the aqueous cleavage of the Ge-Ge bond of GeH3-GeH3 (a cluster model of germanium) by HF with H3O⁺ (3 further explicit waters, etchant at 1 mol/L, its parts already together, direct path with no adduct) was studied in ωB97M-V/C-PCM//B3LYP-D4 (remark: this method missed its lab check), where its Gibbs free energy of the reactant complex relative to the separated reactants at 25 °C equals 49.8 kJ mol⁻¹ and its free energy of the product complex with respect to the isolated reactants at 25 °C equals 29.9 kJ mol⁻¹.

The band of the bend of OH bonded to Si (one mode per cell) at the reacting site before the step Mg-O-H* + Hf(NMe2)4 → Mg-O-Hf(NMe2)3* + HNMe2 (earlier: MgCp2 binds at O-H and loses Cp as CpH, then H2O replaces the grafted group's Cp with OH, releasing CpH) on α-cristobalite SiO₂(101) surface with 4.9 single silanol groups per nm² (slab model with a cell area of 1.6 nm²) was studied in DFT-PBEsol (remark: not checked against measurements; other bonds also changed, which the equation doesn't show), where its IR band intensity per simulation cell (electric field along the surface normal) equals 31 km/mol.